Calculated properties

Formula; Symmetry; System; Functional; Remark; Result
Hf4FeC3; P63/mmc; -; r2SCAN; -; V/N 13.9 Å³ per atom
La2SiN2S2; C2/c; -; r²SCAN+rVV10; -; formation energy from the elements -1.95 eV atom⁻¹
CeNa2O3; C2/c; -; HSE06; -; V/N 14.2 Å³ per atom
PtRh2Co3; P6322; -; r2SCAN; -; V/N 12.9 Å³ per atom
Hf3BN5; P3; -; r2SCAN; -; formation energy from the elements -1.57 eV atom⁻¹
In2Cu3Sb4; P3; -; r²SCAN+rVV10; -; formation energy from the elements -0.05 eV atom⁻¹
ReYNSeF2; C2/m; -; r²SCAN+rVV10; -; calculated smallest direct gap 1.57 eV
GeSi; Pmma; -; r²SCAN+rVV10; -; net magnetic moment μ 0.00 μ_B/atom
Rh2Mg3H12; R3; -; r2SCAN; -; net magnetic moment μ 0.00 μ_B/atom
CuCaSF; P4/nmm; -; r2SCAN; -; net magnetic moment μ 0.00 μ_B/atom
Ag2GaIO6; R3; (0001) surface; r²SCAN+rVV10; -; γ_surf 0.62 J/m²
Sn4Na15IO18F2; P2; -; r²SCAN+rVV10; -; bulk elastic modulus 76 GPa
Co3RhSi2; R-3m; -; r2SCAN; the magnetic order is undecided; "site magnetic moment (max.) 1.91 μ_B; magnetisation μ0M 0.55 T; absolute spin polarisation at the Fermi level 27 %; FM stabilisation energy against the most favourable competing order 2 meV per magnetic atom"
HfFe2Si; Fm-3m; -; r2SCAN; -; formation energy from the elements -0.34 eV atom⁻¹
YCa2P; Ibam; -; r2SCAN; -; net magnetic moment μ 0.07 μ_B/atom
Ta2Mg2YLaCa2O12; P1; -; evGW0; -; calculated band gap 7.26 eV